First-principles data

| compound | system | theory | d_min(S_ads-W_surf) [angstrom] |
|---|---|---|---|
| atomic S adsorbed on bare W(110) | coverage 0.88 per nm² | r2SCAN+rVV10 | 2.39 |